compound	space group	system	theory	energy relative to the unstrained cell [meV/atom]	mean in-plane stress, positive in tension [GPa]
VTiBa2S6	P-3m1	(11-20)-plane biaxial strain: +0.75%	CHGNet 0.3.0 (machine-learned potential)	0.457	0.434